Simulation summary

trigonal BiMnSbO6 in P-31c by r2SCAN+U → mean Bader atomic volume of bismuth 17.7 Å³, mean Bader atomic volume of manganese 6.7 Å³, mean Bader atomic volume of antimony 9.0 Å³, mean Bader atomic volume of oxygen 13.4 Å³
rhombohedral dipotassium magnesium dicarbonate in R-3m by DFT (r2SCAN) → n(K 3p) per atom summed over filled states 6.0, potassium 3p band centre (filled states only, valence band top at zero) -11.98 eV, n(C 2p) per atom summed over filled states 1.4, carbon 2p band centre (filled states only, valence band top at zero) -6.27 eV, n(O 2p) per atom summed over filled states 4.9, oxygen 2p band centre (filled states only, valence band top at zero) -3.38 eV
rhombohedral Zr3NbC2N2 in R-3m by DFT (r2SCAN) → visible transmittance T_vis at a film thickness of 10 nm 71 %, hyperbolic spectral bandwidth Δ(ħω) 0.00 eV, absorptive part ε_2 of the interband dielectric function averaged from 800 to 2500 nm 23
Li2CdCl4 in Imma by DFT (r2SCAN) → energy separation between the two highest valence bands 0.04 eV
rhombohedral Y4P3 in R-3m by r2SCAN+rVV10 → colour parameter L* 58, a* coordinate in CIELAB color space 12, yellowness (b*) -8, C* 15
monoclinic Mn2CrSe6 in C2/m by r2SCAN+rVV10 → elastic stiffness C46 12.1 GPa
Sc3InS in Pm-3m by DFT (r2SCAN) → ε″ (interband, 3 eV) 10, ε″ (interband, 5 eV) 7.2
tetragonal Cr8Rh in I4/mmm by DFT (r2SCAN) → d ln M/d ln V 1.51, hydrostatic bulk modulus 121 GPa
orthorhombic Y2Pt9Al in Cmmm by DFT (r2SCAN) → ħω_p 4.06 eV, root-mean-square Fermi velocity 4.77 ×10⁵ m/s, bulk resistivity × electron mean free path 15.1 ×10⁻¹⁶ Ω m², minimum plasma energy ħω_p 3.93 eV, largest principal plasma frequency 4.23 eV, ρ × λ (best axis) 13.9 ×10⁻¹⁶ Ω m²
trigonal LiSrRuF6 in P312 by DFT (r2SCAN) → distance to the convex hull 43 meV atom⁻¹, atomisation energy per atom 4.60 eV per atom, ρ 4.07 g cm⁻³
tetragonal LiGdCr2O8 in I-4m2 by DFT (r2SCAN) → absolute value of eQV_zz/h at the gadolinium nucleus 203 MHz, max. NQR freq. (Gd) 102 MHz
triclinic AgNi2TeO6 in P1 by hybrid DFT (HSE06) → calculated minimum direct band gap 1.44 eV, calculated SOC-corrected band gap 1.30 eV
tetragonal Mg5Zn4Ga in P4/mmm by DFT (r2SCAN) → nearest-neighbour Mg–Zn distance 2.82 angstrom, nearest-neighbour Mg–Ga distance 2.89 angstrom
C18H54B2P2Si4 in P-1 by r2SCAN+rVV10 → band-gap shift per unit pressure 274 meV/GPa, calculated dE_g/d ln V -2.37 eV, calculated dE_g^dir/d ln V -2.57 eV, hydrostatic bulk modulus 8.6 GPa
rhombohedral Mg4Pd3 in R-3 by DFT (r2SCAN) → wavelength of the reflectance dip 460 nm, reflectivity at the dip 45 %
monoclinic K3CaCe2S6 in C2/m by r2SCAN+rVV10 → volume per atom 26.9 Å3/atom
Cu5GeP in P4/mmm by DFT (r2SCAN) → Cu 3d partial density of states at the Fermi level per eV per Cu atom 0.12, Ge 4s partial density of states at the Fermi level per eV per Ge atom 0.075, Ge 4p partial density of states at the Fermi level per eV per Ge atom 0.46, P 3p partial density of states at the Fermi level per eV per P atom 0.40
monoclinic cerium orthoniobate by r2SCAN+U → electron density-of-states effective mass 2.4 m0, effective conduction band density of states (300 K) 9.5e+19 cm⁻³, energy separation to the next conduction band of the same spin 0.00 eV, energy offset to the CBM of the other spin channel 0.07 eV, effective mass of holes 24 m0, hole DOS effective mass 9.6 m0
tetragonal CsMn4As3 in P4/mmm by r2SCAN shifted to the HSE06 gap → refractive index at 589 nm (E ⊥ c) 3.54, n_c(589 nm) 3.57
monoclinic BaAg2SiTe2S2 in C2 by r2SCAN+rVV10 → volume per atom 26.9 Å3/atom
tetragonal CaMg2Pt2 in I4/mmm by DFT (r2SCAN) (remark: metallic, and in good metals electrons carry most of the heat) → electronic part of the thermal conductivity at 300 K derived from the electrical resistivity via the W–F law 90 W m⁻¹ K⁻¹, bulk/shear modulus ratio 2.97, P-wave velocity V_P 3.88 km/s, transverse acoustic velocity 1.87 km/s, mean sound velocity v_m 2.10 km/s, Debye temperature 229 K, minimum lattice thermal conductivity 0.57 W m⁻¹ K⁻¹
monoclinic Na3ErY2S6 in C2/m by DFT (r2SCAN) → energy separation between the two highest valence bands 0.00 eV
SrAg8Ga4 in I4/mmm by DFT (r2SCAN) → n(Ag 4d) per atom summed over filled states 9.8, occupied Ag 4d band center relative to the Fermi level -5.17 eV, n(Ga 4s) per atom summed over filled states 1.3, occupied Ga 4s band center relative to the Fermi level -6.88 eV, n(Ga 4p) per atom summed over filled states 2.7, occupied Ga 4p band center relative to the Fermi level -3.42 eV
orthorhombic chromium sulfur bromide in Pmmn by r2SCAN+rVV10 → nearest-neighbour Cr–S distance 2.39 angstrom, nearest-neighbour Cr–Br distance 2.50 angstrom
Sr2Cu3GaGe4 in P-4m2 by DFT (r2SCAN) → mean Bader charge on strontium atoms 1.37 e, mean Bader charge on copper atoms -0.24 e, mean Bader charge on gallium atoms 0.14 e, mean Bader charge on germanium atoms -0.54 e
orthorhombic La3C2Br3 in C2221 by r2SCAN+rVV10 → ħω_p 0.41 eV, root-mean-square Fermi velocity 1.28 ×10⁵ m/s, bulk resistivity × electron mean free path 446 ×10⁻¹⁶ Ω m², minimum plasma energy ħω_p 0.33 eV, largest principal plasma frequency 0.48 eV, ρ × λ (best axis) 328 ×10⁻¹⁶ Ω m²
SrDyAgSe3 in P21/m by hybrid DFT (HSE06) (remark: 4f levels left out) → calculated VBM–CBM gap 1.67 eV
SrIn6Sn5 in Immm by DFT (r2SCAN) → DOS at the Fermi level 0.51 per eV per atom
orthorhombic Cs2ZrAg2Po4 in C222 by hybrid DFT (HSE06) → calculated minimum direct band gap 1.91 eV, calculated SOC-corrected band gap 1.52 eV, calculated SOC-corrected minimum direct gap 1.75 eV
orthorhombic SrZn2Ga5 in Immm by DFT (r2SCAN) → elastic stiffness C44 32.2 GPa, elastic stiffness C55 28.2 GPa, elastic stiffness C66 26.0 GPa
rhombohedral Tl8HgS4 in R-3m by r2SCAN+rVV10 → Tl 6s partial density of states at the Fermi level per eV per Tl atom 0.001, Tl 6p partial density of states at the Fermi level per eV per Tl atom 0.005, Hg 5d partial density of states at the Fermi level per eV per Hg atom 0.00, S 3p partial density of states at the Fermi level per eV per S atom 0.002
monoclinic SrAu4Ge2 in C2/m by DFT (r2SCAN) → real part of the dielectric constant at a wavelength of 633 nm -2.1, imaginary part of the dielectric function at 633 nm 23